Computed values

cubic AuInSn (F$\bar{4}$3m) by r²SCAN -> electronic DOS in a window of about ±0.2 eV centered on the Fermi energy 0.317 states/eV per atom, mean carrier speed at the Fermi energy 11.32 10⁵ m/s, Drude plasma energy ħω_p averaged over directions 6.695 eV, direction-averaged ρλ 13.03 10⁻¹⁶ Ω m²
GaB3Sb2As2 (Cm), -1% uniaxial strain along [010] by GGA-PBEsol (remark: without LO-TO splitting) -> highest phonon wavenumber at q = 0 (without LO–TO splitting) 629 1/cm
hexagonal BaRh$_3$Al$_2$ (P6/mmm) by SevenNet-0 (machine-learned potential) (remark: without LO-TO splitting) -> highest phonon wavenumber at q = 0 (without LO–TO splitting) 350 1/cm
MgAg2Zn3 (P6/mmm) by HISS -> electronic DOS in a window of about ±0.2 eV centered on the Fermi energy 0.239 states/eV per atom
monoclinic Ba$_2$SrSnSe$_3$S (Pm) by GGA-PBEsol -> E$_f$ -1.66 eV atom⁻¹
tetragonal NaBaSF (P4/nmm), +1.2% uniaxial strain along [001] by PBEsol+D3(BJ) -> total energy per atom referenced to zero strain 0.433 meV per atom, uniaxial stress (tension positive) 0.543 GPa
orthorhombic GaAl$_4$PAs$_4$ (Imm2) by GFN1-xTB (tight binding) -> Debye temperature from elastic wave velocities 332.9 K
tetragonal LaPtGe$_2$As (I4mm) by GGA-PBEsol -> E$_f$ -0.77 eV atom⁻¹
W5Cr (P4/mmm), on the lattice of V5Cr by OFR2 -> electronic DOS in a window of about ±0.2 eV centered on the Fermi energy 0.487 states/eV per atom
tetragonal HfGaS (P4/nmm) by r²SCAN -> cell volume per atom 17.4 Å³/atom
IrRh2Te3S6 (C2/m) by GGA-PBEsol -> D$_{calc}$ 6.500 g cm⁻³, mean nearest-neighbour distance 2.424 angstrom, a-axis lattice constant 6.178 angstrom, b-axis lattice constant 10.60 angstrom, β (conventional cell) 102.4 °, mean bond length at the Rh site for 6-fold coordination 2.351 angstrom
monoclinic GaAl$_5$N$_5$As (Cm) by rVV10 -> electronic DOS in a window of about ±0.4 eV centered on the Fermi energy 0.063 states/eV per atom
vacancy-ordered double perovskite Rb$_2$TiCl$_6$ by WC -> theoretical minimum direct energy gap 2.125 eV
Ba3Sb2O8 (R-3m), on the lattice of Ba3As2O8 by r²SCAN -> lowest optical phonon frequency at Γ (imaginary shown as negative) -41.68 1/cm, ⟨ε$_∞$⟩ 3.667, directionally averaged long-wavelength refractive index 1.915, Δn (n$_e$ − n$_o$) 0.054
tetragonal Cs$_2$RhF$_5$ (P4/mmm) by r²SCAN -> D$_{calc}$ 4.402 g cm⁻³, mean nearest-neighbour distance 2.264 angstrom, a-axis lattice constant 6.583 angstrom, c 4.037 angstrom, mean bond length at the Cs site for 10-fold coordination 3.139 angstrom
tetragonal Ti$_3$Zn$_2$Ga (P4/mmm), -1.5% biaxial strain in the (001) plane by PET-OMat-S (machine-learned potential) (remark: without LO-TO splitting) -> highest phonon wavenumber at q = 0 (without LO–TO splitting) 251 1/cm
Pb5Se4Te (R3m) by BEEF-vdW -> average electron effective mass 0.45 m_e
orthorhombic GaB$_2$As$_3$ (Imm2), on the lattice of GaB2P3 by r²SCAN -> theoretical VBM–CBM gap 0.39 eV
Hg2AgAlTe4 (I-42m) by r²SCAN -> C13 37.26 GPa, C33 53.97 GPa, C44 21.97 GPa, polycrystalline Poisson's ratio ν (Hill average) 0.339, aggregate compressional wave velocity V$_P$ 3.120 km/s, v$_t$ (polycrystal) 1.538 km/s
2H-SiC, +3.6% shear strain between [11-20] and [1-100] by GGA-PBEsol -> total energy per atom referenced to zero strain 8.220 meV per atom, shear stress component 7.072 GPa
Sc3Ir2Tl (P4/mmm) by SG4 -> theoretical VBM–CBM gap 0.00 eV
tetragonal Rb$_2$PbF$_2$Cl$_2$ (I4/mmm) by HSE (remark: without LO-TO splitting) -> highest phonon wavenumber at q = 0 (without LO–TO splitting) 189 1/cm
tetragonal ZrIr$_5$P (P4/mmm) by PET-MAD-S 1.6 (machine-learned potential) -> E$_f$ -0.60 eV atom⁻¹
InGa4N2As3 (R3m) by PET-OMAD-S (machine-learned potential) -> cell volume per atom 18.8 Å³/atom